First-principles data

## TaNbV2O10 (Pm)
PET-OMAD-S (machine-learned potential) results
volume: 13 Å^3/atom

## Cd1 O2 Sn1 (P4mm, #99)
vdW-DF-cx results
volume: 19 Å^3/atom